Computed values

crystal & symmetry & functional & net magnetic moment [μB/atom] \\
\hline
SnNa$_{4}$O$_{3}$ & Cc & r2SCAN+rVV10 & 0.0 \\
Ba$_{2}$Se$_{2}$S & I4$_{1}$md & r2SCAN+rVV10 & 0.0 \\